Formula, Symmetry, System, Functional, Magnetic moment of Sn in the lowest-energy state [μB], ΔV_rel (ground state) [Å3], Closest Sn-B contact in the lowest-energy structure [angstrom], Closest Sn-Zr contact in the lowest-energy structure [angstrom]
zirconium boride, "P6/mmm, No. 191", interstitial tin diffusion, DFT-r2SCAN, 0, 32.2, 2.13, 2.68